Simulation summary

HoCrO4 (space group I41/a) by r2SCAN+U → E_form -2.81 eV/atom
SrMn3O4 (space group C2/m) by r2SCAN+U → volume per atom 12.4 Å³/atom